Simulation summary

r²SCAN predicts that Na3TbHfO5 (P4/nmm) has an average volume per atom of 14.3 A^3/atom. r2SCAN+rVV10 predicts that Mn2Zn3Sb4 (P21) has an average volume per atom of 21.9 A^3/atom.